1. clean p(2×2)-reconstructed Si₀.₅Ge₀.₅(100) surface with asymmetric dimers, O atom (in OH; bonded to H, and to Si of the surface) of reacted H2O2 (split into OH (on Ge and Si) and OH (on Si)), adsorbed at a surface density of 0.82 × 10¹⁴ per cm²: r2SCAN+rVV10 (remark: one random arrangement of the alloy; other products may be lower) bond length O-H 0.96 Å, bond length O-Si (to the surface) 1.65 Å, height above the adsorbate-free surface's top heavy atom 0.9 Å
2. hydroxylated (0001) slab of wurtzite ZnO (bridging OH: 5.6 nm⁻²), surface O atom (bonded to H and Zn, and to Sn of the adsorbate; accepting an H bond from O, donating an H bond to O; 0.7 Å above the adsorbate-free surface's top heavy atom) beside the adsorbed product of the step O-Sn(iPr)(NMe2)2* + H2O → O-Sn(iPr)(NMe2)(OH)* + HNMe2 (earlier: Sn(iPr)(NMe2)3 binds at O-H and loses NMe2 as HNMe2), adsorbed at a surface density of 0.92 × 10¹⁴ per cm²: r2SCAN+rVV10 (remark: the slab has an unscreened polarization field; the product may have lower forms) bond length O-H 0.97 Å, bond length O-Zn 2.02 Å, bond length O-Sn (to the adsorbate) 2.20 Å, hydrogen-bond length from H to its acceptor (donated to O) 2.19 Å, hydrogen-bond length from H to its acceptor (accepted from O) 2.28 Å
3. α-cristobalite SiO2(101) with 2.4 OSiMe3 and 2.4 OH per nm², O atom (in C5H5F3O2; bonded to H and C; donating an H bond to O) of reacted trifluoroacetylacetone (enol) (turned into C6H8F3O2 (with CH3 from the slab, on Si)), coverage 0.61 per nm²: r2SCAN+rVV10 (remark: one of several forms of this termination; other products may be lower) bond length O-H 0.97 Å, bond length O-C 1.35 Å, hydrogen-bond length from H to its acceptor (donated to O) 2.05 Å, height above the adsorbate-free surface's top heavy atom 2.1 Å